Simulation summary

Compound  Space group  System  Functional  Remark  Result
amorphous MoO3 surface bearing 4.1 OH groups per square nanometer, a model of the native oxide on Mo metal  -  bis(ethylcyclopentadienyl)ruthenium adsorbed, 1.46 nm² cell, gas at 10 Pa  transition-state theory on HSE06-D3(BJ)//r²SCAN+rVV10  not checked against measurements; an electron probably moves on adsorption; its electronic state is in doubt; one patch of a glass that a learned potential made; the adsorbed molecule is an ion  log10 θ_mol,eq (fractional, non-reactive) at 250 °C 0.0
amorphous InGaZnO4 cooled from the melt at 270 K/ps  -  In atom (bonded to 5 O and 1 H; to 6 O without the defect; 1.88 Å from the defect) at an O vacancy holding two H (charge 0; as two H on metals; the missing O was bonded to 1 In, 1 Ga and 2 Zn; nearest metals Ga at 1.8 Å, Zn at 2.0 Å, In at 2.2 Å, Zn at 2.3 Å and In at 3.6 Å)  r²SCAN  not checked against measurements; a learned potential made the glass; with the core hole its sign may differ  ΔEB(In 1s, initial state) with respect to the pristine-film In average 0.19 eV; defect-induced initial-state shift in the In 1s binding energy of the same atom 0.32 eV
gas-phase dissociation As(NMe2)2 → As(NMe2) + NMe2  -  -  r²SCAN-D4//ωB97X-D3(BJ)  not checked against measurements; a ground state's spin is unsure  bond dissociation energy at 0 K 2.17 eV
2H-WSe2  #194  O_Se, 2H polytype, at the measured lattice, charge 0, C3v symmetry, local vibrational mode: the 3rd highest of 3, mostly of atoms other than the defect's O, in a phonon gap  GGA-PBEsol  its lab check passed, but had no case like this  harmonic vibrational frequency 153 cm⁻¹
gaseous MoCpH(CO)2  -  name: dicarbonyl(cyclopentadienyl)hydridomolybdenum  ωB97M-V without VV10//ωB97X-D3(BJ)  not checked against measurements; a ground state's spin is unsure  orientationally averaged static electronic polarizability 18.6 Å³
CCHCHCHCHCC(a) → CCHCHCCHCC(a) + H(a) on the Ru(10-15) facet  -  -  rev-vdW-DF2  this method missed its lab check  activation energy from the adsorbed reactant 0.55 eV
interstitial Co in amorphous GeSe2  -  charge +1, mean over cells  r²SCAN  not checked against measurements; a learned potential made the glass; the guest binds to a flaw of the glass in some cells  diffusion barrier for 10 Å of travel starting at the global-minimum site 1.12 eV
otherwise H-covered Ge(111)  -  reaction Cl* + H* → HCl(g) (recombinative desorption) at two neighbouring top atoms (Ge-Cl and Ge-H), 1.25 nm² cell  RPBE//r²SCAN+rVV10  r2SCAN+rVV10 missed its lab check on barriers; no saddle was found  activation energy 1.65 eV
SiC  #186  As on C's site at the triple Shockley stacking fault (5,3) on (0001), 4H polytype, Zhdanov numbers counted towards the Si face, charge +1  r²SCAN (VASP)  -  Q_Bader(As), site nearest the fault plane -1.9 e; minimum As–Si separation for the site nearest the fault plane 2.194 Å; distance of the As atom from its nominal position when occupying the site nearest the fault plane 0.02 Å; Bader charge of As far from the fault -1.9 e; shortest As–Si bond length far from the fault 2.195 Å; distance of the As atom from its ideal site in the bulk-like region far from the fault 0.04 Å
an O vacancy in amorphous In-Ga oxide (In:Ga = 1:5)  -  mean over samples  HISS + transition-state theory with r²SCAN prefactors  a learned potential made the glass; not checked against measurements  activation energy for defect diffusion (charge +2, 100–400 °C) 1.64 eV
polar orthorhombic HfO2 (space group Pca2_1) with 3.12% of the cations replaced by Sc and 3.12% by Nb  -  stress-free, one quasi-random Hf30ScNbO64 cell, uniform polarization reversal through the tetragonal structure  r²SCAN+rVV10  this method missed its lab check; real films switch at far lower fields  intrinsic coercive field from max. dE/dP along the path, forward switching 18.7 MV/cm; backward-switching intrinsic Ec, from the steepest gradient of the energy–polarization path 18.6 MV/cm
gas-phase dissociative ionization e⁻ + GeF4(py) → GeF4 + pyridine⁺ + 2 e⁻  -  py: pyridine  B2GP-PLYP-D3(BJ)//ωB97X-D3(BJ)  not checked against measurements  minimum energy thermochemically required for the reaction at 0 K 9.95 eV
trifluoroacetylacetone (enol) adsorbed on hydroxylated monoclinic ZrO2(-111), with 4.5 bridging OH per nm²  -  coverage 0.75 per nm², reacted: split into C5H4O2F3 (on Zr) and H (on O), 1 O-H bond opened  RPBE-D3//r²SCAN+rVV10  not checked against measurements; other products may be lower  E_ads for reactive adsorption from the gas phase (negative if exothermic) -1.27 eV
hydroxylated monoclinic HfO2(-111) with 2.3 terminal and 2.3 bridging OH/nm²  -  reaction O-H* + HfI4 → O-HfI3* + HI (first ligand exchange), 1.31 nm² cell  ωB97M-V//r²SCAN+rVV10  r2SCAN+rVV10 missed its lab check on barriers; a higher saddle may lie on the way; a lower path may exist; other bonds change too  Ea (relative to the adsorbed state) 1.40 eV; Ea,overall incl. desorption (largest energy increase from any state to a later one) 1.44 eV
gas-phase dissociation SiEtCl → SiCl + C2H5  -  -  CCSD(T)//ωB97X-D3(BJ)  not checked against measurements  bond dissociation energy at 0 K 2.96 eV
the reaction CHCHCHCHC(CH)O* → CHCHCHCHC(C)O* + H* on Ir(211)  -  -  harmonic transition-state theory on RPBE//rev-vdW-DF2  -  lg(k_fwd/s⁻¹) at 200 °C 3.8; lg(k_fwd/s⁻¹) at 300 °C 5.5; lg(k_fwd/s⁻¹) at 400 °C 6.7; log10 of the reverse rate constant in s⁻¹ at 300 °C, per site at unit coverages 0.5